First-principles data

| compound | system | functional | remark | result |
|---|---|---|---|---|
| amorphous Ga-Zn oxide (Ga:Zn = 1:2) | defect-free | LAK on r2SCAN geometries | such values missed their lab check; a learned potential made the glass | site-averaged absolute NQCC (C_Q) of O-17, mean across 7 quenched structures 3.44 MHz; smallest site-averaged ¹⁷O C_Q magnitude among 7 quenched models 3.37 MHz; mean absolute ¹⁷O quadrupolar coupling constant C_Q (maximum of 7 quenched samples) 3.63 MHz; 1σ scatter of the mean quadrupole coupling constant magnitude C_Q of ¹⁷O over 7 quenched samples 0.09 MHz; average absolute ⁶⁷Zn quadrupole coupling constant C_Q over 7 quenched models 23.6 MHz; minimum mean magnitude of the ⁶⁷Zn nuclear quadrupole coupling constant C_Q over 7 quenched samples 21.9 MHz |
| In-Ga-Zn oxide (amorphous, 2:1:1 metal atomic ratio) | 99 O atoms, undefected host, quenched structure no. 8 | DFT-r2SCAN | such values missed their lab check; a learned potential made the glass | average absolute nuclear quadrupole coupling constant C_Q of ¹⁷O across all sites 3.18 MHz; ¹⁷O QCC C_Q (mean magnitude over the 31 oxygen atoms coordinated to 3 metal centers) 4.60 MHz; ¹⁷O QCC C_Q (mean magnitude over the 66 oxygen atoms coordinated to 4 metal centers) 2.52 MHz |
| In-Ga-Zn oxide (amorphous, 5:1:6 metal atomic ratio) | 90 O atoms, undefected host, quenched structure no. 5 | DFT-r2SCAN | such values missed their lab check; a learned potential made the glass | average absolute nuclear quadrupole coupling constant C_Q of ¹⁷O across all sites 3.06 MHz; ¹⁷O QCC C_Q (mean magnitude over the 24 oxygen atoms coordinated to 3 metal centers) 4.44 MHz; ¹⁷O QCC C_Q (mean magnitude over the 66 oxygen atoms coordinated to 4 metal centers) 2.55 MHz |
| amorphous Ga-Zn-O with Ga:Zn = 1:5 | 78 O atoms, undefected host, quenched structure no. 4 | DFT-r2SCAN | such values missed their lab check; a learned potential made the glass | average absolute nuclear quadrupole coupling constant C_Q of ¹⁷O across all sites 3.04 MHz; ¹⁷O QCC C_Q (mean magnitude over the 25 oxygen atoms coordinated to 3 metal centers) 4.48 MHz; ¹⁷O QCC C_Q (mean magnitude over the 53 oxygen atoms coordinated to 4 metal centers) 2.36 MHz |
| amorphous Ga-Zn-O with Ga:Zn = 5:1 | 102 O atoms, undefected host, quenched structure no. 8 | HSE06 on r2SCAN geometries | such values missed their lab check; a learned potential made the glass | average absolute nuclear quadrupole coupling constant C_Q of ¹⁷O across all sites 4.99 MHz; ¹⁷O QCC C_Q (mean magnitude over the 84 oxygen atoms coordinated to 3 metal centers) 5.39 MHz; ¹⁷O QCC C_Q (mean magnitude over the 16 oxygen atoms coordinated to 4 metal centers) 2.90 MHz |
| amorphous In-Ga oxide (In:Ga = 1:2) | 108 O atoms, defect-free, quenched sample 7 | HSE06 on r2SCAN geometries | such values missed their lab check; a learned potential made the glass | average absolute nuclear quadrupole coupling constant C_Q of ¹⁷O across all sites 4.71 MHz; ¹⁷O QCC C_Q (mean magnitude over the 82 oxygen atoms coordinated to 3 metal centers) 5.19 MHz; ¹⁷O QCC C_Q (mean magnitude over the 24 oxygen atoms coordinated to 4 metal centers) 2.95 MHz |
| amorphous Ga-Zn-O with Ga:Zn = 2:1 | 96 O atoms, undefected host, quenched structure no. 5 | HSE06 on r2SCAN geometries | such values missed their lab check; a learned potential made the glass | average absolute nuclear quadrupole coupling constant C_Q of ¹⁷O across all sites 4.78 MHz; ¹⁷O QCC C_Q (mean magnitude over the 76 oxygen atoms coordinated to 3 metal centers) 5.23 MHz; ¹⁷O QCC C_Q (mean magnitude over the 20 oxygen atoms coordinated to 4 metal centers) 3.05 MHz |